triclinic ordered InAl₀.₅Ga₀.₅Se₃ (P1), uniaxial strain ∥ [001]: +2.25% by BEEF-vdW (remark: doubtful) → orientationally averaged effective hole mass (harmonic average) 0.449 m_e
Co7Ir (P-6m2) by PBEsol → magnetization M 1.4 μB per atom
orthorhombic ScRhSn (Pnma) by PBEsol → K0 114 GPa
cubic LiNbRhGa (F4̄3m) by HSE06 → Poisson's ratio (Hill) 0.279, vL (polycrystal) 5.987 km s⁻¹, transverse elastic wave velocity in the polycrystal 3.314 km s⁻¹, θD from elastic constants 455.7 K
Sc2TiIn (P4/mmm), on the lattice of Sc2ZrIn by PBEsol+DMFT → largest persistent d-electron local moment in the paramagnet 0.391 Bohr magnetons, largest equal-time local magnetic moment of any d shell 1.739 Bohr magnetons, quasiparticle mass enhancement factor m*/mb 1.158
monoclinic GaB₄AsSb₄ (Cm) by MACE-MPA-0 (machine-learned potential) → θD from elastic constants 325.6 K
orthorhombic GaSc₂B₂P₄N (Imm2) by r²SCAN → atomic volume 16 A^3/atom
Zr2CrMnCo2 (Cmcm), -3% biaxial strain in the (100) plane by SevenNet-l3i5 (machine-learned potential) → atomic volume 14 A^3/atom
triclinic Li₂ScGaSe₂Te₂ (P1) by PBEsol → atomic volume 26 A^3/atom
TaMo3S8 (Imm2) by GFN1-xTB (tight binding) (remark: doubtful: it relaxed to a cell whose proportions differ from the given one's by over 8%) → DOS within ~0.4 eV of EF 0.337 states/eV per atom
tetragonal AgCu₂AsSe₄ (I4̄2m), using the AgCu₂SbSe₄ cell parameters by PBEsol → DOS within ~0.2 eV of EF 0.301 states/eV per atom, G_VRH 20.63 GPa, E_VRH 54.55 GPa, C11 69.51 GPa, C12 44.54 GPa, C13 41.58 GPa
B2 cobalt monosilicide, (001) plane strained biaxially by -3% by r²SCAN-L → atomic volume 11 A^3/atom
hexagonal In₂CN₂O₂ (P6₃/mmc) by LDA (remark: doubtful: it includes the strain energy of another functional's geometry) → heat of formation -0.9 eV atom⁻¹
monoclinic ordered Sn₀.₁₂₅Ge₀.₁₂₅Si₀.₇₅ (C2), C2 configuration by rev-vdW-DF2 → computed bandgap 0.5 eV
Ge6Se5Te (C2/m), at 8 GPa by PBEsol → atomic volume 20 A^3/atom
orthorhombic ordered Ta₀.₅Nb₀.₅N (Pmma) by TM → atomic volume 11 A^3/atom